Computed values

Crystal	Symmetry	System	Functional	Remark	Result
reaction Al(MeCp)(CH3)2* → Al(CH3)2* + (MeCp)* on Al/Sc-terminated Al3Sc(111)	-	-	rev-vdW-DF2	this method puts whole depositions too far uphill	energy change of the surface reaction, each species adsorbed on its own -0.93 eV
2H-tungsten(IV) selenide	P6$_3$/mmc, #194	Sn dopant on a Se site, each chemical potential set to the energy per atom of the pure element	HSE06 hybrid DFT	not checked against measurements	defect formation energy with E$_F$ halfway between the VBM and CBM 3.29 eV; lowest-formation-energy charge state at midgap -1 e; formation energy in the +1 charge state with the Fermi level at the valence band maximum 3.37 eV; formation energy in the 0 charge state with the Fermi level at the valence band maximum 3.40 eV; formation energy in the -1 charge state with the Fermi level at the valence band maximum 4.05 eV; formation energy in the -2 charge state with the Fermi level at the valence band maximum 5.15 eV
OH-terminated amorphous SiO$_2$ (4.1 OH nm⁻²)	-	reaction O-[C5H13O2Si]* + HfCl4 → O-HfCl3* + [C5H13O2Si]Cl at a full inhibitor layer of trimethoxy(propyl)silane (bound by Si(nPr)(OMe)3 + H* → SiC5H13O2* + CH4O; 2.8 per nm²), less one molecule per cell,, lateral cell area: 1.45 nm²	r2SCAN+rVV10	not checked against measurements; one patch of a glass that a learned potential made; the separated products may be too high; the slab has a lower form	reaction energy from the separated reactants to the separated products -0.08 eV
SiO2 on Si3N4	-	N atom (bonded to 3 Si at 1.71 to 1.79 Å; 3.1 Å from the defect's centre; 3.9 Å into the amorphous Si3N4 from the interface) at an N vacancy (charge +1; 5.8 Å into the amorphous Si3N4 from the interface) in a stack	PBEsol ΔSCF on HSE06 geometries	atoms' shifts narrowly missed their lab check; one small model of the interface; atoms move off their sites; not converged with the cell's size	N 1s chemical shift relative to the same atom in the absence of the defect -0.05 eV; N 1s core-level shift in the initial-state approximation, with respect to the same atom in the absence of the defect -0.04 eV
the gas-phase dissociative ionization e⁻ + Rh(OAc) → Rh + OAc⁺ (rearranged) + 2 e⁻	-	-	CCSD(T)//ωB97X-D3(BJ)	not checked against measurements; a ground state's spin is unsure; an atom's spin-orbit lowering may be too small	thermochemical onset at 0 K 11.31 eV
CO adsorbed on δ-Ni$_2$Si(100) (b < a < c setting) with Ni termination	-	-	rev-vdW-DF2	this method missed its lab check on binding energies	harmonic free energy of adsorption at 10 Pa and 200 °C -0.70 eV; harmonic free energy of adsorption at 10 Pa and 300 °C -0.48 eV; harmonic free energy of adsorption at 10 Pa and 400 °C -0.25 eV
perovskite SrTiO$_3$ with 1 Ti replaced by Hf in a supercell of 4 formula units	-	(001) film, -2% biaxial strain, space group P4, pseudocubic axes with a ≤ b, single domain, T = 0 K, constant strain	r2SCAN+rVV10 with PBEsol's Born charges and ε∞	this method missed its lab check; for one orientation of the dopants; the cell is polar, so this may be a frozen ferroelectric's response; r2SCAN+rVV10 missed a lab check of how strain shifts anatase's soft mode; omits the quantum motion that keeps real SrTiO3 non-polar	polarisation response to a 1 MV/cm field normal to the film, in the more polarisable sense 3.65 μC/cm2; ESD (1 MV/cm, field normal to film, softer sense) 1.88 J/cm³
Al$_{0.75}$Sc$_{0.25}$N (wurtzite), Mg content 8.33% and Zr content 8.33% of cation sites	-	0 GPa, Al$_{28}$Sc$_{12}$Zr$_4$Mg$_4$N$_{48}$ quasirandom supercell, single configuration	r2SCAN+rVV10	-	average AIM (Bader) charge of Al 2.49 e; average AIM (Bader) charge of Zr 2.29 e; average AIM (Bader) charge of Sc 1.89 e; average AIM (Bader) charge of Mg 1.70 e; average AIM (Bader) charge of N -2.26 e
cubic cobalt monosilicide (CoSi)	P2$_1$3, #198	Ga dopant on a Si site	r2SCAN meta-GGA	not checked against measurements	formation energy above that of the most favorable Ga site, at the Co-rich extreme where the formation energy of a native defect falls to zero 0.00 eV; formation energy above that of the most favorable Ga site, at the Si-rich extreme where the formation energy of a native defect falls to zero 0.00 eV; formation energy relative to the most stable Ga site, at the midpoint of the chemical potential range 0.00 eV
beta-trisilicon tetranitride	-	Re dopant on a Si site, M$_{tot}$ = 0 μ_B at q = -1, M$_{tot}$ = 1 μ_B at q = -2, metastable state at q = -2	r2SCAN + one-dimensional multiphonon theory with HSE06 coupling	one charge is never the lowest (negative U); the carrier changes its orbital on the way; from an extrapolated curve; such values missed their lab check badly, and real capture can be far faster	direct MPE electron capture cross section at 300 K (initial charge -1) 2.4e-17 cm²
the transition state in the aqueous cleavage of the Ge-H bond of Ge(GeH3)2(SiH3)-H (a cluster model of SiGe) by F⁻	-	3 further explicit waters, etchant at 1 mol/L, direct path with no adduct; at this point: Ge-F forms, Ge-H breaks and H transfer	B3LYP-D4/C-PCM	-	distance between the central Ge and the leaving H 2.137 Å; modulus of the imaginary frequency ω$_i$ 469 cm⁻¹; d(Ge–F) of the forming bond 1.905 Å; forming bond–leaving group bond angle 175 °
gaseous GeH2(GeH3)⁺	-	singlet, cation of: (germyl)dihydridogermanium	ωB97X-D3(BJ)	-	central Ge partial charge (Hirshfeld) 0.63 e; Hirshfeld charge q per single-atom H ligand on the central Ge 0.01 e; Hirshfeld charge on the germyl ligand 0.34 e
P occupying an Al site at the coincidence-site-lattice Σ7 (321)[-111] symmetric tilt boundary in CsCl-type NiAl	-	on an Al site at a distance of 0.6 Å from the grain boundary plane, 1 solute atom per 0.92 nm² of boundary	r2SCAN meta-GGA	not checked against measurements	segregation energy relative to a substitutional site in bulk NiAl (negative = favorable segregation) -0.81 eV
interstitial F in amorphous In-Ga-Zn oxide (In:Ga:Zn = 1:3:2)	-	Fermi level at the conduction band minimum, against ½F2	HSE06 (relaxed in HSE06)	a learned potential made the glass; not checked against measurements	root-mean-square deviation of the formation energy from its site average, charge -1 0.20 eV
the gas-phase dissociative electron attachment e⁻ + CH3C≡CH → CH2C≡CH + H⁻	-	parent molecule: propyne	PBE0-D3(BJ)//ωB97X-D3(BJ)	not checked against measurements	thermochemical onset at 0 K 3.08 eV
silicon-rich amorphous SiN:H containing 13 at.% hydrogen (modeled as Si$_{52}$N$_{56}$H$_{16}$)	-	reaction Si-N + H2O → Si-OH + H-N of one molecule with one Si-N bond, at one 1.75 Å bond picked as typical, with the attacked Si bonded to 1 H and 3 N, and the leaving N to 3 Si at angles of 108° and 125° to the bond, in the product	r2SCAN+rVV10	the glass is a bond-switching model; the attacked bond doesn't fully break	Si–N distance (attacked atom to leaving atom) 1.93 Å; separation between the Si under attack and the incoming molecule's O 1.75 Å; separation of the migrating hydrogen from the molecule-derived oxygen 2.15 Å; distance between the leaving N and the transferred H 1.03 Å
the reaction Al(CH3CH(CH2)CH3)(EtCp)* → Al(CH3CH(CH2)CH3)* + (EtCp)* on Al/Co-terminated CoAl(110)	-	-	harmonic transition-state theory on optB88-vdW//rev-vdW-DF2	the same calculation in rev-vdW-DF2 missed its lab check on barriers	log10 of the reverse rate coefficient in s⁻¹ per surface site at 300 °C, for unit coverages of the reacting species 8.1
zinc-blende BP	F-43m	C on B's site, neutral, 1 unpaired electron	DFT (PBEsol)	from a small supercell, whose images affect the defect strongly	C–P interatomic distance (4 closest P neighbours) 1.94 Å
gaseous Ta(vinyl)Cl4	-	name: tetrachloro(vinyl)tantalum	binary-encounter-Bethe (BEB) theory on Hartree-Fock orbitals with an ωB97M-V threshold	not checked against measurements; Hartree-Fock's electronic state may differ from DFT's	total electron-impact ionization cross section at 12 eV 0.221 Å²; total electron-impact ionization cross section at 15 eV 1.99 Å²; total electron-impact ionization cross section at 20 eV 6.87 Å²; total electron-impact ionization cross section at 30 eV 13.5 Å²; total electron-impact ionization cross section at 50 eV 19.0 Å²; total electron-impact ionization cross section at 70 eV 20.1 Å²
the reaction Si2H6* → SiH3SiH2* + H* on Rh(111) precovered with 4.0 Cl per nm²	-	1.01 nm² cell	rev-vdW-DF2	this method missed its lab check on clean surfaces' barriers; it may split as it lands; the saddle is mainly another motion than the bond's breaking	energy barrier for the surface reaction from the adsorbed initial state 0.01 eV
gas-phase reaction WOI4 → WOI3 + I	-	-	r2SCAN+rVV10//PBE0-D3(BJ)	not checked against measurements	ΔH$_{rxn}$ at 298 K 133.8 kJ mol⁻¹
TiN(111) surface with a full O monolayer at bulk-continuation N sites, one in three O present as O-H	-	full inhibitor layer of trimethoxy(propyl)silane (bound by Si(nPr)(OMe)3 + H* → SiC5H13O2* + CH4O), inhibitor coverage 1.8 nm⁻² (molecules), 1.62 nm² cell	r2SCAN+rVV10	-	Φ 3.04 eV
neutral Cu atom interacting with a neutral Xe atom in vacuum	-	lowest state found, impact parameter b = 0, vs. E$_{cm}$	scalar-relativistic PBE0	not checked against measurements	internuclear separation at closest approach for E = 1 eV 2.151 Å; internuclear separation at closest approach for E = 3 eV 1.914 Å; internuclear separation at closest approach for E = 10 eV 1.643 Å; internuclear separation at closest approach for E = 30 eV 1.385 Å; internuclear separation at closest approach for E = 100 eV 1.107 Å; internuclear separation at closest approach for E = 300 eV 0.878 Å
neutral Zn atom interacting with a neutral Cs atom in vacuum	-	lowest state found, impact parameter b = 0, vs. E$_{cm}$	scalar-relativistic r2SCAN	not checked against measurements	internuclear separation at closest approach for E = 1000 eV 0.650 Å; internuclear separation at closest approach for E = 3000 eV 0.4626 Å
4H-SiC(0001) with 1 ML of OH atop Si, after OH-to-F exchange at 12.2 sites per nm²	-	removal of one surface atom as SiF4(g), lateral cell area of 0.98 nm²	r2SCAN+rVV10	not checked against measurements; a rebuilt layer, which a real surface needn't reach; an upper bound; on the hexagonally stacked one of this polytype's two terraces; the starting surface has a lower form	minimum removal energy over the sites sampled, any ligands coming from the surface 9.41 eV
lone palladium atom on a free-standing one-layer h-BN membrane with a 21.8° pentagon/heptagon tilt grain boundary of the N-N bonded type	-	deposited from above, final relaxed position	r2SCAN+rVV10	this method missed its lab check	height relative to the layer mid-plane (negative below) 2.09 Å
the reaction TaF2* + H* → TaF* + HF* on Si-terminated TaSi2(10-12)	-	-	harmonic transition-state theory on r2SCAN+rVV10//rev-vdW-DF2	the same calculation in rev-vdW-DF2 missed its lab check on barriers; the saddle is only one stage's, and another may be higher; DFT didn't follow the whole path	base-10 logarithm of the per-site forward rate constant in s⁻¹ at 200 °C and unit coverages -3.6; base-10 logarithm of the per-site forward rate constant in s⁻¹ at 300 °C and unit coverages -0.7; base-10 logarithm of the per-site forward rate constant in s⁻¹ at 400 °C and unit coverages 1.4; log10 of the reverse rate coefficient in s⁻¹ per surface site at 300 °C, for unit coverages of the reacting species 10.3
α-gallium sesquioxide	R-3c, #167	In dopant on a Ga site, defect charge q = 0, orientation-averaged	PBEsol (partly with r2SCAN force constants) + T-matrix and Boltzmann transport	the same calculation in r2SCAN missed its lab check	defect concentration n$_d$ that lowers κ$_L$ by 10% at 300 K 2.4e+20 cm⁻³
silicon (111) with a full monolayer of CH$_3$, one on each top-layer atom	-	etch step (*Si)3Si(CH3) + HF(g) → (*Si)2SiF(CH3) + *SiH (HF breaking the Si-Si back bond), periodic slab with a lateral area of 1.15 nm²	HSE06-D3(BJ)//r2SCAN+rVV10 with a CCSD(T) cluster correction	not checked against measurements	initial-state adsorption energy E$_{ad}$ (negative for binding) -0.11 eV; product energy relative to the separated reactants 0.23 eV
monoclinic (P21/c) Hf0.5Zr0.5O2 with Ga on 6.25% of the cation sites and compensating vacancies on 1.56% of the O sites	-	clamped to the polar phase's (111) plane at -1% biaxial strain, in its own lowest orientation, one quasi-random Hf15Zr15Ga2O63 cell	r2SCAN+rVV10	not checked against measurements; the monoclinic phase is strongly distorted	ΔE relative to the polar Pca2_1 film 5.9 meV per formula unit
one Sn atom on suspended single-layer 1H-WSe$_2$ with one O substituting for Se on the upper side	-	-	r2SCAN+rVV10	not checked against measurements; assumes that the spin changes freely	activation energy for passing through the sheet from above, starting from the landing site 4.96 eV; penetration barrier from below, relative to the landing site 4.73 eV
amorphous InGaZnO4 of low density (4.75 g/cm³)	-	In atom (neighbours O at 2.10, 2.14, 2.27 and 2.44 Å; H at 1.78 Å; nearest metal Ga at 3.27 Å; 1.78 Å from the defect) at an O vacancy holding one H (charge -1; as H on metal; the missing O was bonded to 3 In; nearest metals In at 2.0 Å, In at 2.6 Å, In at 2.9 Å, Zn at 3.1 Å and In at 3.6 Å)	r2SCAN meta-GGA	such values missed their lab check, which had only other elements; a learned potential made the glass; metals trap two of the electrons, and in HSE06 such forms are almost never as stable as charge +1; the sign means little, as η is near 1	¹¹⁵In C_Q 321 MHz; electric field gradient asymmetry parameter 0.99